Simulation summary

Within r2SCAN+rVV10 with HSE06 band edges, P63mc CuI(11-20) on Fm-3m SrSe(100) is found to have an E<sub>v</sub>(CuI) - E<sub>v</sub>(SrSe) of 0.626 eV and an E<sub>c</sub>(CuI) - E<sub>c</sub>(SrSe) of 0.280 eV.

Within r2SCAN+rVV10, NbSe<sub>2</sub>(0001) grown on Sb<sub>2</sub>TeSe<sub>2</sub>(0001) (remark: this method failed a lab check: work of separation) is found to have a W<sub>sep</sub> of 0.348 J m⁻².

Within r2SCAN+rVV10 with HSE06 band edges, P-4m2 AlInAs2(100) [zincblende (110)] on I4/mmm Ba2ZnN2(110), fit 2 is found to have an E<sub>v</sub>(AlInAs<sub>2</sub>) - E<sub>v</sub>(Ba<sub>2</sub>ZnN<sub>2</sub>) of 0.487 eV and an E<sub>c</sub>(AlInAs<sub>2</sub>) - E<sub>c</sub>(Ba<sub>2</sub>ZnN<sub>2</sub>) of 0.701 eV.

Zr<sub>5</sub>Si<sub>3</sub> on an InGaP<sub>2</sub>(110) substrate was studied in r2SCAN with HSE06 band edges (remark: this method failed a lab check: a barrier's change between two contacts on one III–V crystal; this method failed a lab check: a barrier's change between two nitrides or other such compounds on Si or Ge), where its n-type SBH equals 0.567 eV and its p-type SBH equals 1.17 eV.

Within r2SCAN+rVV10 with HSE06 band edges, the RbCl(100)/PbTe(100) heterointerface, lattice match 2 is found to have an E<sub>v</sub>(RbCl) - E<sub>v</sub>(PbTe) of -2.72 eV and an E<sub>c</sub>(RbCl) - E<sub>c</sub>(PbTe) of 3.18 eV.

Within r²SCAN, InCu<sub>2</sub>Y<sub>6</sub> in Immm, No. 71 is found to have a modulus of elasticity in shear of 25 GPa and an E of 66 GPa.

Within r2SCAN+rVV10 with HSE06 band edges, monolayer Sb<sub>2</sub>Te<sub>3</sub> stacked on monolayer GaTe is found to have an E<sub>c</sub>(Sb<sub>2</sub>Te<sub>3</sub>) - E<sub>c</sub>(GaTe) of -0.888 eV.

WC(10-10) grown on MgMoO<sub>4</sub>(110) was studied in r2SCAN+rVV10, where its shortest distance across the interface equals 2.67 Å and its interfacial dipole equals 0.0788 eV.